Simulation summary

## MgNa3HP2O8 (010) surface [P-1], top layer a half layer of NaMg, then 2 O, from the bulk band edges
HSE06 hybrid DFT results
E_vac − E_CBM: -0.06 eV

## SmNa3Br6 [R-3], Hf-on-Sm substitution, at the chemical potential limit most favorable to the defect
r2SCAN+rVV10 with HSE06 band edges results
defect formation enthalpy with the Fermi energy at midgap: -0.38 eV

## Na2AgAs [Cmcm], (110) surface, ending in Na over As
r2SCAN meta-GGA results
mean in-plane tensile surface stress: 0.3 N/m

## Ni2UGe2 (101) surface [I4/mmm], top layer a half layer of U, then Ni
r2SCAN meta-GGA results
shift of the outer U atoms toward the vacuum, relative to the slab midplane: -0.32 angstrom

## Cd3MgTe4 [Amm2], Cd-on-Te antisite defect, 4d position, fractional coordinates 0, 0.25, 0.88, optimal growth conditions for forming this defect
r2SCAN+rVV10 with HSE06 band edges results
remark: further charges may be stable
defect formation enthalpy with the Fermi energy at midgap: 2.35 eV

## Sn3PdBa (101) surface [I4mm], top layer a half layer of Ba, then Sn and Sn
r2SCAN meta-GGA results
vacuum work function: 2.80 eV

## Nb2AlC MAX phase [P63/mmc], dilute O solute on C's site
r2SCAN meta-GGA results
remark: with a chemical potential of -1.0 eV for the replaced atom
enthalpy of solution from the pure element: -2.40 eV

## B4 zinc monoxide, Cu–F complex (Cu_Zn–F_O)
HSE06 hybrid DFT results
binding energy E_b for (Cu_Zn-F_O)^{•} from Cu_Zn^{×} + F_O^{•} (isolated defects minus complex): 0.34 eV
binding energy E_b for (Cu_Zn-F_O)^{×} from Cu_Zn^{×} + F_O^{•} + e⁻ (isolated defects minus complex): 0.76 eV